Computed values

r2SCAN+rVV10 run on In2SeS (space group R3m), sheet, 4 layers (remark: doubtful) finished: ionization energy = 6.1 eV
DFT-PBE run on YRh3C (space group Pm-3m, no. 221), neutral Y vacancy, 40-atom cell, from the pure elements (remark: doubtful: it includes the strain energy of another functional's geometry) finished: E_form = 4.3 eV